Computed values

| formula | space group | method | result |
|---|---|---|---|
| Al2 Co1 Ru1 | P4/mmm | DFT (PBEsol) | density of states within about 0.2 eV of the Fermi level 0.597 states/eV per atom; mean Fermi velocity 3.790 10⁵ m/s |
| ordered Ga0.25Al0.75Sb | Pm | DFT-LDA | formation energy -0.17 eV per atom |
| Ga1 Ge2 Sb1 Se1 Te4 | P3m1 | rVV10 | density 5.915 g/cm³; mean distance to the nearest neighbour 2.928 Å; lattice constant a 4.220 Å; lattice constant c 16.86 Å; mean distance from Te to its 3 nearest neighbours 2.954 Å; mean distance from Se to its 3 nearest neighbours 2.885 Å |
| Ga2AlInO6 | Cm | DFT (PBEsol) | volume 11.2 Å³ per atom |